DFT results

Q: What does DD-r²SCANH give for MnSnF6 (Fm-3m) (remark: not the ground state)?
A: The net magnetic moment is 0.62 μB per atom.